Simulation summary

r2SCAN run on monoclinic Zn₂Te₃O₈ (111) (C2/c) finished: surface energy γ = 0.37 J/m2
r2SCAN run on half-Heusler MgAuSn (F-43m), (100) surface finished: surface energy γ = 0.99 J/m2
r2SCAN+rVV10 run on ordered inverse spinel Zn₂SnO₄ (001) (P4₁22) finished: surface energy γ = 1.43 J/m2
r2SCAN run on Ti₂AlN MAX phase (0001) finished: surface energy γ = 2.37 J/m2